tetragonal Al<sub>2</sub>GeSe (space group I-42d, tetragonal) by r2SCAN → band gap's slope at 300 K (by vibrations at a fixed lattice) -0.49 meV/K, band gap's zero point shift (by vibrations at a fixed lattice) -92 meV, band gap's shift at 300 K (by vibrations at a fixed lattice) -190 meV
chalcopyrite Ga<sub>0.5</sub>Al<sub>0.5</sub>As (space group I-42d, tetragonal) by r2SCAN → band gap's slope at 300 K -0.52 meV/K, band gap's zero point shift -93 meV, band gap's shift at 300 K -193 meV, band gap's change from 0 to 300 K -100 meV, mean electronic permittivity 9.70